Simulation summary

formula	symmetry	theory	remark	energy relative to the composition-weighted average of Ca4MgS5 and Ca4MgTe5 in their Immm forms [meV atom⁻¹]
Ca4MgTe3S2	Imm2	LDA	doubtful: the cell and its end members may not have kept one structure	62.58